Computed values

| formula | symmetry | case | functional | result |
|---|---|---|---|---|
| W2SSe2Te | P3m1 | P3m1 chemical order, 10% hetero-pairs | r2SCAN+D3(BJ) | total energy minus that of the P3m1 configuration in which 0% of pairs are unlike 4.973 meV per atom |
| Si5GeN8 | Cc | - | HSE06@PBE | theoretical band gap 5.60 eV |
| TiNbVN3 | C2 | - | PBE | cell length a 5.233 Å; cell parameter along the b axis 9.106 Å; lattice parameter c 3.007 Å; ρ 6.617 g/cm^3; mean nearest-neighbour distance 2.103 Å |
| LiHZnP2O7 | P-1 | - | MACE-MPA-0 (machine-learned potential) | average volume per atom 10.8 Å³ per atom |